DFT results

With PBE+D3(BJ), we obtain for MgZn4O5 (space group R-3m, #166) (shear strain of +2.25% between the [0001] and [11-20] directions) a harmonic mean of the directional hole effective masses of 1.147 mₑ.